First-principles data

Task: estimate the PBEsol ΔSCF on r²SCAN+rVV10 geometries result for the (2×1)-reconstructed Si(100) surface with one Si–NH2 and one Si–H per dimer, all Si–NH2 on the same side of the row.
Answer: core-level Si 2p3/2 binding energy (interior line, about 6 Å deep, from the vacuum level, calibrated to one measured line) 103.39 eV